At the HSE06+D3 level, Mg2TeBr2 (R-3m, no. 166) shows an atomic volume of 25.4 Å3/atom. According to DFT (r2SCAN), Pt4Cu3Sn intermetallic (I4/mmm, no. 139) has an atomic volume of 14.4 Å3/atom. According to DFT (r2SCAN), the potassium sodium gadolinium bromide KNa2GdBr6 (R3, no. 146) has an atomic volume of 33.5 Å3/atom. At the DFT (r2SCAN) level, Ti3ReRh2 intermetallic (P4/mmm, no. 123) shows an atomic volume of 14.8 Å3/atom.